formula	symmetry	case	method	result
LaYO3	P3m1	-1.5% biaxial strain in the (0001) plane	DFT (r2SCAN)	lowest zone-center optical phonon frequency (negative if imaginary) 119.8 cm^-1; κl,avg (300 K) 5.262 W/(m·K); κ_lat ⊥ c at 300 K 5.276 W/(m·K); lattice contribution to the c-axis thermal conductivity at 300 K 5.234 W/(m·K); average κL at 300 K (isotopically pure) 5.263 W/(m·K)
RuRh3	Pmmm	-	PET-MAD-S 1.6 (machine-learned potential)	lowest zone-center optical phonon frequency (negative if imaginary) 139.8 cm^-1
BeHgS2	Cm	+0.75% biaxial strain in the (001) plane	DFT-PBEsol	lowest zone-center optical phonon frequency (negative if imaginary) 25.10 cm^-1
K2MgH3F	Immm	-1% biaxial strain in the (001) plane	DFT-PBEsol	lowest zone-center optical phonon frequency (negative if imaginary) 111.2 cm^-1; relative permittivity εr (electronic contribution, averaged over directions) 2.874; direction-averaged n(0) 1.695